Calculations on InBN2 (space group P3m1) (external pressure of 6 GPa) with DFT (PBE) (remark: without LO-TO splitting) yield an ω_max(Γ) of 1147 cm⁻¹.